DFT results

* bare TiN(100), Mo(CO)6 adsorbed on a full inhibitor layer of pyridine (bound by pyridine → C5H4N* + ½ H2; 4.5 per nm²), 1.78 nm² cell: transition-state theory on r2SCAN+rVV10 (remark: not checked against measurements; its electronic state is in doubt; with estimated vibrations) log10 of the rate constant of molecular desorption in s⁻¹ (150 °C) 12.4
* bare Cu(110) surface, reaction [C4H9S]* + MoO2Cl2 → Cl* + [C4H9S]MoO2Cl at a full inhibitor layer of butanethiol (bound by BuSH → C4H9S* + ½ H2; 5.6 per nm²), at a gas pressure of 10 Pa, in a 1.08 nm² simulation cell: transition-state theory on rev-vdW-DF2//r2SCAN+rVV10 (remark: not checked against measurements; a lower path may exist; from a constrained structure, not a true saddle; the top may be a constrained point on the way into the layer; with estimated vibrations) log10 of the net rate per site in s⁻¹, ignoring competing reactions (250 °C) -23.0, log10 of the net rate per site in s⁻¹, ignoring competing reactions (400 °C) -17.8, log10 of the net rate per site in s⁻¹, ignoring competing reactions (550 °C) -14.5
* Cu2O(100) with 5.6 bridging OH per nm² (a model of copper's native oxide), carrying the product of O-H* + Ru(dmpd)2 → O-Ru(dmpd)* + Hdmpd, reaction Ru(dmpd)* + H2 → RuH* + Hdmpd, at a gas pressure of 10 Pa, in a 1.43 nm² simulation cell: transition-state theory on optB88-vdW//r2SCAN+rVV10 (remark: not checked against measurements; a bond of the adsorbed molecule is much longer than in the gas; a spin crossing wasn't calculated; the precursor's own reaction is doubtful; the product can fall back, so it assumes a further step that takes 1 s; the reference surface relaxed to a lower form) log10 of the net rate per site in s⁻¹, ignoring competing reactions (150 °C) -10.0, log10 of the net rate per site in s⁻¹, ignoring competing reactions (250 °C) -10.1, log10 of the net rate per site in s⁻¹, ignoring competing reactions (350 °C) -9.9, log10 of the net rate per site in s⁻¹, ignoring competing reactions (450 °C) -7.5
* amorphous HfO$_2$ surface bearing 6.7 OH groups per nm², reaction O-H* + HfCl4 → O-HfCl3* + HCl at a full inhibitor layer of methanethiol (bound by MeSH + OH* → CH3S* + H2O; 3.3 per nm²), less one molecule per cell,, cell footprint 1.19 nm²: optB88-vdW//r2SCAN+rVV10 (remark: not checked against measurements; from a constrained structure, not a true saddle; one patch of a glass that a learned potential made) transition-state energy (relative to the separated reactants) -0.59 eV, shift of the transition-state energy by the inhibitor (inhibited less uninhibited surface, each at its best site) 0.90 eV
* amorphous MoO$_3$ with an OH density of 4.1 nm⁻², as a model of native Mo oxide, MoO2Cl2 adsorbed on a full inhibitor layer of pyridine (bound by pyridine → C5H4N* + H*; 2.0 per nm²), less one molecule per cell,, cell footprint 1.46 nm²: rev-vdW-DF2//r2SCAN+rVV10 (remark: not checked against measurements; a better pose may have been missed; its electronic state is in doubt; one patch of a glass that a learned potential made) molecular adsorption energy (negative if bound) -1.00 eV
* amorphous SiO$_2$ surface bearing 4.1 OH groups per nm², TiBr4 adsorbed on a full inhibitor layer of (dimethylamino)trimethylsilane (bound by SiMe3(NMe2) + H* → SiC3H9* + C2H7N; 2.8 per nm²), less one molecule per cell,, cell footprint 1.45 nm²: transition-state theory on HSE06-D3(BJ)//r2SCAN+rVV10 (remark: not checked against measurements; one patch of a glass that a learned potential made; the slab has a lower form; with estimated vibrations) log10 of the rate constant of molecular desorption in s⁻¹ (250 °C) 11.1, log10 of the rate constant of molecular desorption in s⁻¹ (400 °C) 12.4, log10 of the rate constant of molecular desorption in s⁻¹ (550 °C) 13.2
* bare TiC(100), tetrakis(ethylmethylamido)hafnium adsorbed, 1.21 nm² cell: r2SCAN+rVV10 (remark: crowded by its periodic images) change in the cell's dipole moment on adsorption (positive if its positive end points outward) 0.59 e Å, change in work function on adsorption -0.86 eV, zero-point correction to the adsorption energy 0.13 eV, harmonic entropy of adsorption (250 °C, 1 bar) -320 J/(mol K)
* bare Ru(0001) surface, RuO4 adsorbed on a full inhibitor layer of (dimethylamino)dimethyl(octyl)silane (bound by SiMe2(nOct)(NMe2) → SiC12H28N* + ½ H2; 1.9 per nm²), cell footprint 1.57 nm²: r2SCAN+rVV10 (remark: not checked against measurements; the adsorbed precursor is ionized, so this holds only at about one per cell; the inhibitors move aside, over an unknown barrier) molecular adsorption energy (negative if bound) -1.19 eV
* Cl-capped silicon (100)-(2×1) surface, one Cl on each atom of the dimers, reaction Cl* + Si3H8 → H* + SiH(SiH3)2Cl, at a gas pressure of 10 Pa, in a 1.18 nm² simulation cell: transition-state theory on rev-vdW-DF2//r2SCAN+rVV10 (remark: this method missed its lab check on sticking probabilities; with estimated vibrations) Arrhenius activation energy of the reaction from the adsorbed state (250 °C) 1.50 eV, log10 of the rate constant of the reaction from the adsorbed state in s⁻¹ (250 °C) -3.2, log10 of the reverse rate constant in s⁻¹ (250 °C) -2.1, log10 of the reaction probability per collision (250 °C) -17.3
* hydroxylated wurtzite ZnO(0001), with 5.6 bridging OH per nm², reaction Ru(tmm)(CO)3 → Ru(tmm)(CO)2* + CO (Ru(tmm)(CO)3 = tricarbonyl(trimethylenemethane)ruthenium) at a full inhibitor layer of (dimethylamino)trimethylsilane (bound by SiMe3(NMe2) + H* → SiC3H9* + C2H7N; 2.8 per nm²), 1.44 nm² cell, gas at 10 Pa: transition-state theory on optB88-vdW//r2SCAN+rVV10 (remark: not checked against measurements; a structure isn't fully relaxed; from a constrained structure, not a true saddle; the polar slab has an unscreened field; with estimated vibrations) log10 of the rate constant of the reaction from the adsorbed state in s⁻¹ (250 °C) -20.3
* amorphous Al2O3 with 7.2 OH per nm², reaction C10H23OSi* + H2 → C10H24OSi + H* at a full inhibitor layer of (dimethylamino)dimethyl(octyl)silane (bound by SiMe2(nOct)(NMe2) + H* → SiC10H23* + C2H7N; 2.7 per nm²), 1.11 nm² cell: r2SCAN+rVV10 (remark: this method missed its lab check on layers' densities and losses; one patch of a glass that a learned potential made; the slab has a lower form) reaction energy (from the separated reactants to the adsorbed products) 1.56 eV, reaction energy (from the separated reactants to the separated products) 2.58 eV, desorption energy of the gaseous product 1.02 eV
* bare W(110) surface, reaction Hf(NMe2)4 → Hf(NMe2)3* + NMe2* (Hf(NMe2)4 = tetrakis(dimethylamido)hafnium) at a full inhibitor layer of dichlorodimethylsilane (bound by SiMe2Cl2 → SiC2H6* + 2 Cl*; 2.0 per nm²), at a gas pressure of 10 Pa, in a 1.48 nm² simulation cell: transition-state theory on optB88-vdW//r2SCAN+rVV10 (remark: not checked against measurements; the inhibitors move aside, over an unknown barrier; with estimated vibrations) log10 of the rate constant of the reaction from the adsorbed state in s⁻¹ (250 °C) 1.4
* hydroxylated monoclinic ZrO2(-111), with 4.5 bridging OH per nm², carrying the product of O-H* + Mo(MeCp)(CO)2(NO) → O-Mo(CO)2(NO)* + MeCpH, reaction Mo(CO)2(NO)* + H2 → Mo(CO)(NO)(H2)* + CO (with further changes of bonds, with the co-reactant's H-H bond parted), at a gas pressure of 10 Pa, in a 1.33 nm² simulation cell: transition-state theory on optB88-vdW//r2SCAN+rVV10 (remark: not checked against measurements; the reference surface relaxed to a lower form) Arrhenius activation energy of the reaction from the adsorbed state (250 °C) 1.05 eV, log10 of the rate constant of the reaction from the adsorbed state in s⁻¹ (250 °C) 0.0, log10 of the reverse rate constant in s⁻¹ (250 °C) 12.4, log10 of the reaction probability per collision (250 °C) -12.1
* bare Mo(110) surface, reaction [C4H12O3Si]* + Mo(CO)6 → [C4H12O3Si]Mo(CO)5* + CO at a full inhibitor layer of butyltrihydroxysilane (bound by Si(nBu)(OH)3 → SiC4H11O3* + ½ H2; 5.2 per nm²), less one molecule per cell,, at a gas pressure of 10 Pa, in a 1.54 nm² simulation cell: transition-state theory on r2SCAN+rVV10 (remark: not checked against measurements; from a constrained structure, not a true saddle; the final products' energy is unknown; the reference layer relaxed to a lower form; with estimated vibrations) log10 of the net rate per site in s⁻¹, ignoring competing reactions (150 °C) -55.5, log10 of the net rate per site in s⁻¹, ignoring competing reactions (250 °C) -45.6, log10 of the net rate per site in s⁻¹, ignoring competing reactions (350 °C) -38.8
* wurtzite CoO(0001) with 5.7 bridging OH per nm² (a model of native cobalt oxide), reaction Ru(tmm)(CO)3 → Ru(tmm)(CO)2* + CO (Ru(tmm)(CO)3 = tricarbonyl(trimethylenemethane)ruthenium) at a full inhibitor layer of aniline (bound by aniline + OH* → C6H6N* + H2O; 3.6 per nm²), less one molecule per cell,, cell footprint 1.40 nm²: HSE06-D3(BJ)//r2SCAN+rVV10 (remark: not checked against measurements; from a constrained structure, not a true saddle) transition-state energy (relative to the separated reactants) 1.38 eV, activation barrier (from the adsorbed state) 2.13 eV, shift of the transition-state energy by the inhibitor (inhibited less uninhibited surface, each at its best site) 0.20 eV
* bare Pt(111), tricarbonyl(trimethylenemethane)ruthenium adsorbed on a full inhibitor layer of 3-hexyne (bound by hexyne → C6H9* + ½ H2; 3.0 per nm²), 1.67 nm² cell: transition-state theory on rev-vdW-DF2//r2SCAN+rVV10 (remark: not checked against measurements; with estimated vibrations) log10 of the rate constant of molecular desorption in s⁻¹ (150 °C) 12.4
* bare Co(0001), reaction [C4H9O3P]H* + Ru(EtCp)2 → [C4H9O3P]Ru(EtCp)* + EtCpH (Ru(EtCp)2 = bis(ethylcyclopentadienyl)ruthenium) at a full inhibitor layer of butylphosphonic acid (bound by BuPO3H2 → PC4H10O3* + ½ H2; 5.4 per nm²), less one molecule per cell,, 1.47 nm² cell, gas at 10 Pa: transition-state theory on r2SCAN+rVV10 (remark: not checked against measurements; from a constrained structure, not a true saddle; the final products' energy is unknown; with estimated vibrations) log10 of the net rate per site in s⁻¹, ignoring competing reactions (150 °C) -38.4, log10 of the net rate per site in s⁻¹, ignoring competing reactions (250 °C) -31.3, log10 of the net rate per site in s⁻¹, ignoring competing reactions (350 °C) -26.5
* bare cubic TaN(100), distorted, reaction Ru(EtCp)2 → C14H17Ru* + H* (by C-H scission, on the surface's metal atoms; Ru(EtCp)2 = bis(ethylcyclopentadienyl)ruthenium), cell footprint 1.54 nm²: optB88-vdW//r2SCAN+rVV10 (remark: not checked against measurements; a structure isn't fully relaxed; its electronic state is in doubt; the ideal slab's distortion is peculiar to this cell) reaction energy (from the separated reactants to the adsorbed products, with the surface annealed) -2.05 eV
* amorphous WO$_3$ with 4.1 × 10¹⁴ OH/cm² (model of W native oxide), reaction MoCl5 → MoCl4* + Cl* at a full inhibitor layer of acetic acid (bound by AcOH + OH* → C2H3O2* + H2O; 3.4 per nm²), cell footprint 1.46 nm²: r2SCAN+rVV10 (remark: one patch of a glass that a learned potential made) reacting Mo-O distance at the transition state 2.08 Å, reacting Cl-W distance at the transition state 2.87 Å, reacting Mo-Cl distance at the transition state 2.45 Å, reacting O-W distance at the transition state 1.79 Å
* disordered RuO$_2$ on Ru(0001) with an OH density of 3.8 nm⁻² (ruthenium native-oxide model), reaction O-H* + Ru(EtCp)2 → O-Ru(EtCp)* + EtCpH (Ru(EtCp)2 = bis(ethylcyclopentadienyl)ruthenium) at a full inhibitor layer of acetylacetone (enol) (bound by Hacac + OH* → C5H7O2* + H2O; 2.5 per nm²), less one molecule per cell,, cell footprint 1.57 nm²: r2SCAN+rVV10 (remark: not checked against measurements; one patch of a glass that a learned potential made) reaction energy (from the separated reactants to the adsorbed products) 0.47 eV
* H/Si$_{0.5}$Ge$_{0.5}$(100)-(2×1) (two H per dimer, one on each atom), reaction Si-H* + SiH3Cl → Si-SiH3* + HCl, at a gas pressure of 10 Pa, in a 1.22 nm² simulation cell: transition-state theory on optB88-vdW//r2SCAN+rVV10 (remark: r2SCAN+rVV10 missed its lab check on sticking probabilities; one random arrangement of the alloy; with estimated vibrations) log10 of the rate constant of the reaction from the adsorbed state in s⁻¹ (250 °C) -3.6
* β-Si3N4(0001) with 6.0 OH and 6.0 NH per nm², carrying the product of O-H* + Mo(MeCp)(CO)2(NO) → O-Mo(CO)2(NO)* + MeCpH, reaction Mo(CO)2(NO)* + H2 → MoH(CO)2(NO)* + H* (with that H on an atom that held the fragment), cell footprint 1.50 nm²: optB88-vdW//r2SCAN+rVV10 (remark: not checked against measurements; the precursor's own reaction is doubtful; the slab has a lower form) activation barrier (from the adsorbed state) 1.20 eV, transition-state energy (relative to the separated reactants) 1.00 eV, reaction energy (from the separated reactants to the adsorbed products) 0.67 eV
* bare WC(0001), ending in W, reaction [C4H12NSi]* + Hf(NMe2)4 → NMe2* + [C4H12NSi]Hf(NMe2)3* (Hf(NMe2)4 = tetrakis(dimethylamido)hafnium) at a full inhibitor layer of (dimethylamino)trimethylsilane (bound by SiMe3(NMe2) → SiC4H12N* + CH3*; 1.1 per nm²), 0.88 nm² cell: r2SCAN+rVV10 (remark: not checked against measurements; from a constrained structure, not a true saddle) transition-state energy (relative to the separated reactants) 2.39 eV, activation barrier (from the adsorbed state) 3.41 eV
* amorphous InGaZnO4 with 6.9 OH per nm², tricarbonyl(trimethylenemethane)ruthenium adsorbed on a full inhibitor layer of aniline (bound by aniline + OH* → C6H6N* + H2O; 4.3 per nm²), less one molecule per cell,, 1.16 nm² cell, gas at 10 Pa: transition-state theory on optB88-vdW//r2SCAN+rVV10 (remark: not checked against measurements; one patch of a glass that a learned potential made; the slab has a lower form; with estimated vibrations) log10 of the equilibrium fractional coverage by the intact molecule, ignoring reactions (250 °C) -5.8
* amorphous Ta2O5 with 4.7 OH per nm², carrying the product of Ru(PhEt)(Et-chd) → RuC8H12* + C8H10* (and then C8H10 leaves to the gas), H2 adsorbed, 1.27 nm² cell: optB88-vdW//r2SCAN+rVV10 (remark: not checked against measurements; includes a rearrangement of the surface; one patch of a glass that a learned potential made; the precursor's own reaction is doubtful; the slab has a lower form) molecular adsorption energy (negative if bound) -0.17 eV
* AlN(0001), with NH2 on three in four of the top Al atoms and NH3 on the rest, carrying the product of Mo(C6H6)2 → Mo(C6H6)* + C6H6, H2 adsorbed, cell footprint 1.00 nm²: transition-state theory on rev-vdW-DF2//r2SCAN+rVV10 (remark: not checked against measurements; the polar slab has an unscreened field; the precursor's own reaction is doubtful) log10 of the rate constant of molecular desorption in s⁻¹ (150 °C) 11.7, log10 of the rate constant of molecular desorption in s⁻¹ (250 °C) 11.6, log10 of the rate constant of molecular desorption in s⁻¹ (350 °C) 11.6, log10 of the rate constant of molecular desorption in s⁻¹ (450 °C) 11.5